- ordered Ca0.25Sr0.75S [P4/mmm, No. 123]: DFT-PBEsol lowest Γ-point phonon frequency excluding acoustic modes (imaginary reported as negative) 63.09 cm^-1, mean electronic dielectric constant ε_∞ 4.934, n_∞ (orientational average) 2.221, optical birefringence (extraordinary minus ordinary) 0.002
- sodium metaborate [Cmc2_1, No. 36], +1.5% uniaxial strain along [010]: DFT (r2SCAN) lowest Γ-point phonon frequency excluding acoustic modes (imaginary reported as negative) 49.34 cm^-1